DFT results

DFT (PBEsol) gives a Ga₄Ir₂Sr₃(010) slab (space group C2/m, No. 12) (8.9 Å slab) a ⟨d_NN⟩ of 2.655 Å, a slab thickness between the outermost nuclei of 7.060 Å and a shortest interatomic contact of 2.376 Å.